Computed values

| crystal | symmetry | case | theory | remark | result |
|---|---|---|---|---|---|
| NiAgCu₃ | No. 44 | - | r2SCAN meta-GGA | without LO-TO splitting | highest optical phonon frequency at Γ 259 cm⁻¹ |
| Al2Ga2P2BiSb | Pmm2 | - | DFT (PBEsol) | - | softest optical mode frequency at q = 0 (negative if unstable) 44.91 cm⁻¹ |
| LaRu₂B₂ | No. 139 | - | DFT (PBEsol) | without LO-TO splitting | highest optical phonon frequency at Γ 583 cm⁻¹ |
| HgZnS2 | Pmn21 | - | HSE06 hybrid DFT | - | calculated minimum direct energy gap 1.497 eV |
| Zn₂Y₂Cu₂As₃P | No. 8 | - | r2SCAN+D3(BJ) | - | formation energy from the elements -0.84 eV per atom |
| MgMnNi₂C | No. 123 | - | r2SCAN meta-GGA | not the ground state | mean density of states in a window of roughly ±0.2 eV centred on EF 0.653 states/eV per atom; electron spin polarization in an energy window around EF 15.78 %; largest atomic spin magnetic moment 3.076 Bohr magnetons |
| Nb₂MoRu | No. 225 | - | DFT-LDA | - | formation energy from the elements -0.23 eV per atom |
| Pt₄Zn₃Al | No. 139 | - | WC | - | mean density of states in a window of roughly ±0.2 eV centred on EF 0.213 states/eV per atom |
| Ca₂MgCo₂ | No. 71 | - | r2SCAN meta-GGA | doubtful: it relaxed to a cell whose proportions differ from the given one's by over 8% | calculated bandgap energy 0.00 eV |
| AlNiF₆ | No. 148 | with the lattice vectors of CrNiF₆ | r2SCAN meta-GGA | - | average nearest-neighbor distance ⟨dNN⟩ 1.828 Å |
| β1-Cu₃Al | - | under uniaxial strain of -0.75% in the [111] direction | r2SCAN+D3(BJ) | - | atomic volume 11.8 Å³/atom |
| ilmenite-type ZnTiO₃ | - | - | PET-OMat-S (machine-learned potential) | - | atomic volume 10.7 Å³/atom |
| NaLiK₂S₂ | No. 5 | - | B1WC | - | calculated minimum direct energy gap 3.304 eV |
| Sr₂MgB₂S₆ | No. 12 | - | DFT (PBEsol) | - | atomic volume 20.5 Å³/atom |
| GaGe₂P | No. 122 | - | r2SCAN meta-GGA | - | formation energy from the elements -0.07 eV per atom |
| Ba4Te3Se | Pm-3m | on the lattice of Ba4PoTe3 | HSE12 | - | calculated bandgap energy 2.76 eV |